DFT results

* In4AlAs2P3 (Imm2, orthorhombic): HSE06 (remark: doubtful: it includes the strain energy of another functional's geometry) formation enthalpy -0.39 eV per atom
* Ca3Cd2 (Immm, orthorhombic): HSE06 formation enthalpy -0.24 eV per atom